When an O atom (in H2O, which has no bond to the surface; bonded to 2 H) of reacted H2O2 (split into H2O (with no bond to the surface) and O (on Si)) on fully CH3-functionalized Si(111), one CH3 per top-layer atom (0.87 nm⁻² coverage) is calculated with r2SCAN ΔSCF on r2SCAN+rVV10 geometries (remark: not checked against measurements; other products may be lower; less sure, as electrons probably drifted into a level that the hole pulls down), the ΔEB(O 1s) relative to gas-phase H2O2 (O bonded to H and O) is -2.89 eV and the final-state (screening) part of the O 1s shift (relative to O bonded to H and O in gaseous H2O2) is -1.12 eV.
We ran r2SCAN+rVV10 on the reaction AlEt3 → C6H14Al* + H* (by C-H scission; AlEt3 = triethylaluminium) at a full inhibitor layer of aniline (bound by aniline → C6H6N* + ½ H2; 2.6 per nm²) on clean Mo(110) (surface cell area 1.54 nm²) (remark: not checked against measurements) and found that its transition-state energy relative to the separated reactants is 1.08 eV, its activation energy Ea referenced to the adsorbed state is 2.21 eV and its TS energy on the inhibited surface relative to that on the uninhibited surface, each at its best site is 3.26 eV.
We ran DFT (r2SCAN) on a pair made of C replacing O and Mg replacing Zr (CO–MgZr) in monoclinic zirconium dioxide (P21/c) (charge +2, at a 3-fold site of O, C1 symmetry, local vibrational mode: the highest of 3, mainly a stretch of O-C) and found that its mode kinetic energy fraction on the defect C is 0.59, its mode kinetic energy fraction on O at 1.30 Å from the defect's C is 0.34 and its mode kinetic energy fraction on O at 1.34 Å from the defect's C is 0.06.
When the gas-phase formation of CoCl(CO)3 and Al(CH2CHCH2)(CH3)2 from Co(CH2CHCH2)(CO)3 and Al(CH3)2Cl via ligand exchange is calculated with PBE0-D3(BJ)//ωB97X-D3(BJ) (remark: not checked against measurements; DFT didn't confirm the whole path), the enthalpy of the singlet transition state for step 1 of 2 relative to the separated reactants at 298 K is 59.8 kJ/mol.
We ran HISS on a Si dangling bond (backed by two Ge and one O) with added S near the interface of HfO2/SiO2 on Si0.75Ge0.25(001) strained to Si (depth 0.4 Å in Si0.75Ge0.25, interface 4 = lower (001) Si0.75Ge0.25 face meeting SiO2) (remark: one site in one model; a lower structure may be missing; the same calculation in HSE06 missed its lab check) and found that its thermodynamic charge-state transition energy (0/-1) from the valence band top of Si0.75Ge0.25 is 0.06 eV.
When bis(cyclopentadienyl)ruthenium adsorbed on a full inhibitor layer of butylphosphonic acid (bound by BuPO3H2 → PC4H10O3* + ½ H2; 5.4 per nm²) on clean Cu(111) (surface cell area 1.48 nm²) is calculated with optB88-vdW//r2SCAN+rVV10 (remark: not checked against measurements), the adsorption energy for molecular (undissociated) adsorption, negative if favourable is -0.58 eV.
When Mg replacing In (MgIn) in zinc blende indium(III) phosphide (Δμi = 0 for all elements, relative to the elemental phases) is calculated with r2SCAN+rVV10 with HSE06 band edges (remark: not checked against measurements), the defect formation energy E^f for a mid-gap Fermi level is -0.17 eV and the lowest-formation-energy charge state at midgap is -1 e.
We ran hybrid DFT (HSE06) on interstitial F in wurtzite GaN (P63mc) (in its lowest form at each charge) (remark: not checked against measurements) and found that its min eig(Pij), elastic dipole tensor, q = -1, EF − E_VBM = 0 (positive for expansion) is 9.4 eV, its second-largest principal value of the elastic dipole tensor Pij at q = -1 with the Fermi level at the valence band edge (positive sign for expansion) is 9.4 eV and its P1 in the -1 charge state for EF = Ev (elastic dipole principal values ordered P1 ≥ P2 ≥ P3, positive for dilatation of the crystal) is 12.0 eV.
We ran DFT (r2SCAN) on an In dangling bond (backed by two As and one O) with added F near the interface of HfO2 on In-terminated InAs(001) (d = 0.2 Å into InAs, measured from interface 1 (HfO2 on the upper, cation-terminated (001) face of InAs)) (remark: one site in one model; shallow levels aren't counted; a lower structure may be missing; the passivant also bonds to other atoms) and found that its stable charge state for EF from EV to EC in InAs is 0.00 e.
We ran r2SCAN with HSE06 band edges on interstitial Ta in FeSi-type RuSi (P213) (with the pure elements as reservoirs) (remark: an unsure finite-size correction; not converged with the cell's size; a lower state may be missing; the guest may have taken a host atom's site; not checked against measurements) and found that its defect formation energy E^f for a mid-gap Fermi level is 5.54 eV and its lowest-formation-energy charge state at midgap is 3 e.
We ran ωB97X-D3(BJ) on an intermediate minimum on the potential energy surface for the gas-phase ligand exchange HfI4 + AlH3 → HfHI3 + AlH2I (on the singlet surface, new bonds made with the old ones still present) and found that its Hf–I distance (bond broken in the reaction) is 2.99 angstrom, its Mayer bond order of the Hf–I bond broken in the reaction is 0.46, its Al–H distance (bond broken in the reaction) is 1.66 angstrom, its Mayer bond order of the Al–H bond broken in the reaction is 0.57, its distance between the Hf and H atoms that become bonded in the reaction is 2.07 angstrom and its Mayer bond order for the hafnium–hydrogen bond established in the course of the reaction is 0.36.
We ran TASK on Si_2O≡Si dangling bond near the Si(001)/Al2O3 interface (0.6 Å beneath the top (001) surface of Si in contact with Al2O3, interface 1) (remark: one site in one model; the same calculation in HSE06 failed its lab check) and found that its defect level (+1/0) above EV of silicon is 0.53 eV and its defect level (0/-1) above EV of silicon is 0.56 eV.
We ran r2SCAN+rVV10 on monoclinic (P21/c) ZrO2 with Gd on 3.12% of the cation sites, Ga on 3.12% of the cation sites and compensating vacancies on 1.56% of the O sites (stress-free, one quasi-random Zr30GdGaO63 cell) and found that its mean qB(Gd) is 2.19 e, its mean qB(Zr) is 2.68 e, its mean qB(Ga) is 1.99 e and its mean qB(O) is -1.34 e.
We ran DFT (r2SCAN) on an O atom (bonded to 4 In; 2.68 Å from the defect) at an O vacancy holding one H (charge +1; as H on metal; the missing O was bonded to 3 In; nearest metals In at 2.0 Å, In at 2.1 Å, In at 2.8 Å, In at 3.3 Å and In at 3.7 Å) in indium zinc oxide (amorphous, 2 In per 1 Zn) (remark: not checked against measurements; a learned potential made the glass; without the cell's charged background, about 0.2 eV higher per unit of positive charge; with the core hole its sign may differ) and found that its initial-state O 1s binding energy relative to the average for oxygen in the defect-free film is 0.70 eV and its defect-induced initial-state shift in the O 1s binding energy of the same atom is 0.01 eV.
We ran optB88-vdW//rev-vdW-DF2 on the (111) surface of Rh2Si (Pnma) (outer planes as cut: Si/Rh/Rh/Rh at depths of 0.0/0.6/0.8/1.0 Å, axes: 5.5 × 3.9 × 7.4 Å) (remark: not checked against measurements) and found that its surface formation energy (at mid-range chemical potentials) is 2.51 J/m^2.
When a pair made of Si replacing Hf and interstitial H (Si_Hf–H_i) in HZO (Pc) (polar orthorhombic phase, Hf and Zr in alternate (001) planes, charge +1, C1 symmetry, local vibrational mode: the 2nd highest of 2, a bend or wag of H across its bond to O) is calculated with PBEsol at r2SCAN's lattice (remark: the structure may be metastable in r2SCAN), the harmonic vibrational frequency is 1189 cm⁻¹.